Crystal & Symmetry & Theory & Calculated smallest direct gap [eV] & lab value \\
\hline
Ga$_3$AlAs$_4$ & P$\bar{4}$m2, tetragonal & r2SCAN+D4 & 1.346 & Ga0.75Al0.25As (alloy, F-43m): band gap 1.81 eV (film, 300 K, direct, reflectivity) \\